Simulation summary

OH-terminated amorphous HfO₂ (6.7 OH nm⁻²), reaction O-H* + Ru(EtCp)2 → O-Ru(EtCp)* + EtCpH (Ru(EtCp)2 = bis(ethylcyclopentadienyl)ruthenium) at a full inhibitor layer of butanethiol (bound by BuSH + OH* → C4H9S* + H2O; 3.3 per nm²), less one molecule per cell,, surface cell area 1.19 nm², p = 10 Pa / transition-state theory on optB88-vdW//r2SCAN+rVV10 (remark: not checked against measurements; one patch of a glass that a learned potential made; with estimated vibrations) / Arrhenius activation energy of desorption of the gaseous product (250 °C) 1.71 eV / log10 of the rate constant of desorption of the gaseous product in s⁻¹ (250 °C) 2.2